Simulation summary

Task: estimate the r2SCAN+U result for LaMnF5 (C2/c, no. 15).
Answer: root-mean-square displacement of La along one axis at 298 K 0.090 Å, root-mean-square displacement of Mn along one axis at 298 K 0.095 Å and root-mean-square displacement of F along one axis at 298 K 0.167 Å

Task: estimate the r2SCAN+rVV10 result for PtSeS (P21/m).
Answer: root-mean-square displacement of Pt along one axis at 298 K 0.078 Å, root-mean-square displacement of Se along one axis at 298 K 0.085 Å and root-mean-square displacement of S along one axis at 298 K 0.087 Å

Q: What does r2SCAN+rVV10 give for LiTl2CuSe4 (I-4, no. 82)?
A: The root-mean-square displacement of Li along one axis at 298 K is 0.156 Å, the root-mean-square displacement of Tl along one axis at 298 K is 0.138 Å, the root-mean-square displacement of Cu along one axis at 298 K is 0.146 Å and the root-mean-square displacement of Se along one axis at 298 K is 0.126 Å.

Q: What does r2SCAN give for Y2MnScS6 (P21/c)?
A: The root-mean-square displacement of Y along one axis at 298 K is 0.098 Å, the root-mean-square displacement of Mn along one axis at 298 K is 0.089 Å, the root-mean-square displacement of Sc along one axis at 298 K is 0.089 Å and the root-mean-square displacement of S along one axis at 298 K is 0.093 Å.